DFT results

B2GP-PLYP-D3(BJ)//ωB97X-D3(BJ) predicts that gaseous Ge2 (name: digermanium) (remark: the singlet is spin-contaminated, so the true gap is probably about twice this) has an electronic energy of the singlet relative to the triplet of 0.17 eV.
PBE0-D3(BJ)//ωB97X-D3(BJ) predicts that the gas-phase dissociative ionization e⁻ + NEtMe2 → NEtMe⁺ (rearranged) + CH3 + 2 e⁻ (parent molecule: ethyldimethylamine) has a thermochemical threshold energy at 0 K of 8.39 eV.
LAK on r2SCAN geometries gives an H atom (neighbours Zn at 1.60 Å (which has 4 O); nearest O at 2.30 and 2.45 Å) at interstitial H (charge 0; as H on metal; nearest metals Zn at 1.6 Å, Ga at 2.6 Å, Zn at 3.2 Å, Ga at 3.4 Å and In at 3.4 Å) in In-Ga-Zn oxide (amorphous, 1:2:1 metal atomic ratio) (remark: a learned potential made the glass; the structure isn't a minimum in HSE06; this form is never the stable one in HSE06) an isotropic ¹H hyperfine coupling of 759 MHz, a principal ¹H hyperfine value (smallest in size) of 756 MHz, a principal ¹H hyperfine value (middle in size) of 759 MHz and a principal ¹H hyperfine value (largest in size) of 761 MHz.
HISS predicts that F_O in amorphous In-Ga-Zn-O (In:Ga:Zn = 2:3:1) (on O site, pre-defect bond distances to Ga/In/In = 1.87/2.12/2.14 Å) (remark: a learned potential made the glass; not checked against measurements; one site in one model; includes a lasting rearrangement of the glass) has a transition level below conduction band (+1/-1) of -0.01 eV.